Calculated properties

KAlSb (C2/m, no. 12) by HSE06 => formation energy from the elements -0.4 eV atom⁻¹
Sc4SbAsS2 (R-3m, no. 166), 2/2 superlattice by r2SCAN => formation energy from the elements -1.7 eV atom⁻¹
LuSe (P63/mmc, no. 194) by r2SCAN => density 9.475 g/cc, avg. NN distance rNN 2.785 Å, a-axis lattice constant 3.890 Å, length of lattice vector c 13.59 Å, average nearest-neighbor distance around Lu (CN = 6) 2.817 Å
Sc2AuTl (P4/mmm, no. 123) by SevenNet-l3i5 (machine-learned potential) => atomic volume 22 Å³ per atom
ordered Sr0.5Ca0.5MoO4 (I-4, no. 82), 1/1 superlattice by r2SCAN+rVV10 => hole eff. mass (directional harmonic avg.) 2.322 mₑ
MgZnC (R-3m, no. 166), 2/2 superlattice by mTASK => hole eff. mass (directional harmonic avg.) 0.087 mₑ
AlInSe2 (Pmmn), 2 + 2 superlattice by HSE06 => atomic volume 25 Å³ per atom
ordered ZnSe0.5S0.5 (P-4m2, no. 115), 4/4 superlattice by r2SCAN+D3(BJ) => hole eff. mass (directional harmonic avg.) 0.434 mₑ
Au3InBiSb (Cmme, no. 67), 2/2 superlattice by r2SCAN => atomic volume 24 Å³ per atom
EuZnSi (P63/mmc, no. 194) by r2SCAN+SOC => average DOS within approximately ±0.4 eV of the Fermi level 1.733 states/eV per atom, maximum local spin moment 6.434 μB, maximum magnitude of the site-projected orbital moment 0.421 μB
InAl2NAsP (Pm, no. 6), 1/1 superlattice by PBEsol => power reflection coefficient at 589 nm 29.16 %, real refractive index (589 nm) 3.307, absorption index k at 589 nm 0.353, real refractive index (193 nm) 1.683, absorption index k at 193 nm 2.480
Pd2AlGa (P4/mmm), 1 + 1 superlattice by r2SCAN => density 8.965 g/cc, avg. NN distance rNN 2.644 Å, a-axis lattice constant 3.071 Å, length of lattice vector c 6.080 Å, average nearest-neighbor distance around Al (CN = 8) 2.637 Å, average nearest-neighbor distance around Ga (CN = 8) 2.664 Å